* 3C-SiC (F-43m) with In on 3.7% of the C sites (1.8×10²¹ cm⁻³), periodic array of neutral dopants, at the undoped r2SCAN lattice, no spin-orbit coupling: HSE06 on r2SCAN geometries (remark: not checked against measurements) computed mean energy of the second-lowest minority-spin In p level in the gap (above the valence band edge) 2.41 eV, computed bottom of the second-lowest minority-spin In p level in the gap (above the valence band edge) 2.41 eV, computed top of the second-lowest minority-spin In p level in the gap (above the valence band edge) 2.41 eV, filling of the second-lowest minority-spin In p level in the gap 64 %, share on In of the second-lowest minority-spin In p level in the gap 29 %
* 4H-SiC (P63mc) with a substitutional In concentration of 1.0×10²¹/cm³ (2.08% of C lattice sites), neutral dopant in a periodic supercell, hexagonal site with 4 Si neighbors, undoped r2SCAN lattice parameters, 3m site symmetry, without SOC: TASK on r2SCAN geometries (remark: not checked against measurements; another form is close in energy, and other methods may prefer it) computed mean energy of the second-lowest minority-spin In p level in the gap (above the valence band edge) 1.88 eV, computed bottom of the second-lowest minority-spin In p level in the gap (above the valence band edge) 1.77 eV, computed top of the second-lowest minority-spin In p level in the gap (above the valence band edge) 1.96 eV, filling of the second-lowest minority-spin In p level in the gap 50 %, share on In of the second-lowest minority-spin In p level in the gap 32 %